First-principles data

We ran DFT-PBEsol on Ta5NbC4 (P4/m) (remark: without LO-TO splitting) and found that its highest zone-center phonon frequency is 565 cm⁻¹.
We ran DFT-PBEsol on Cd4S3Te (Amm2, #38) (remark: without LO-TO splitting) and found that its highest zone-center phonon frequency is 276 cm⁻¹.
We ran DFT-PBEsol on Al4TaTi3 (C2/m, #12) (remark: without LO-TO splitting) and found that its highest zone-center phonon frequency is 336 cm⁻¹.
When ScGdO2 (R-3m, #166) (under an applied pressure of 8 GPa) is calculated with DFT-PBEsol (remark: without LO-TO splitting), the highest zone-center phonon frequency is 661 cm⁻¹.